DFT results

crystal; space group; theory; remark; E_f [eV/atom]; experimental value
ThRu2Ga2; I4/mmm; r²SCAN; -; -0.6; -
Ga4PAs3; I-42m; PBE; -; -0.4; -
SnO; Cmce; SevenNet-l3i5 (machine-learned potential); doubtful: it includes the strain energy of another functional's geometry; -1.2; SnO (P4/nmm): formation enthalpy = -280.7 kJ/mol (298 K)
rock-salt VN; Fm-3m; LDA; -; -1.4; formation enthalpy = -217.2 kJ/mol (298 K)
HfTiNbN3; P3m1; PET-MAD-S 1.6 (machine-learned potential); -; -1.7; -
HgZnS2; P3m1; PET-OMat-S+D3(BJ) (machine-learned potential); -; -0.5; -
CdBe3Te4; P-43m; PBEsol; -; -0.3; -
SrPbTi2O6; Amm2; SCAN; doubtful: it includes the strain energy of another functional's geometry; -3.1; -
Pt2Ge; Pnma; r²SCAN; doubtful: it includes the strain energy of another functional's geometry; -0.4; -
HgMg3S2Se2; P3m1; SevenNet-0 (machine-learned potential); -; -1.0; -
Ga3P2As; Imm2; PBE; -; -0.4; -
Cu2HgSiSe4; I-4; PBE; -; -0.3; -
TiMoS2Se2; P3m1; optB88-vdW; doubtful: it includes the strain energy of another functional's geometry; -1.0; -
Sc4Ir2InAl; Pmmm; PBE; -; -0.7; -
Mg2TlCd; F-43m; PBE; -; 0.0; -
InBP2; P-3m1; PBEsol; -; 0.3; -